First-principles data

CuAg3Au2 in P-1, no. 2 / r²SCAN / nearest-neighbour bond length d(Cu–Au): 2.70 Å / nearest-neighbour bond length d(Cu–Ag): 2.74 Å / closest Ag–Ag contact distance: 2.78 Å
Ti6BTe2 in P-62m, no. 189 / r²SCAN / nearest-neighbour bond length d(Ti–B): 2.36 Å / nearest-neighbour bond length d(Ti–Te): 2.79 Å
Cs4KZn3F12 in Im-3m / r²SCAN / nearest-neighbour bond length d(Zn–F): 1.85 Å / nearest-neighbour bond length d(K–F): 2.51 Å / nearest-neighbour bond length d(Cs–F): 3.09 Å
Sc4Pd3Ge in R-3m / r²SCAN / nearest-neighbour bond length d(Sc–Pd): 2.84 Å / nearest-neighbour bond length d(Sc–Ge): 2.87 Å
La8YMg2 in C2/m, no. 12 / r²SCAN / nearest-neighbour bond length d(La–Mg): 3.32 Å / nearest-neighbour bond length d(La–Y): 3.50 Å
YHgTl in P-3m1 / r²SCAN / closest Hg–Hg contact distance: 2.82 Å / closest Tl–Tl contact distance: 2.97 Å / nearest-neighbour bond length d(Y–Tl): 3.18 Å
Sc3Ir2Ga9 in Immm / r²SCAN / closest Ga–Ga contact distance: 2.47 Å / nearest-neighbour bond length d(Ir–Ga): 2.58 Å / nearest-neighbour bond length d(Sc–Ir): 2.90 Å / nearest-neighbour bond length d(Sc–Ga): 2.96 Å
LaCu6P2 in P4/mmm, no. 123 / r²SCAN / nearest-neighbour bond length d(Cu–P): 2.30 Å / closest Cu–Cu contact distance: 2.51 Å / nearest-neighbour bond length d(La–P): 3.16 Å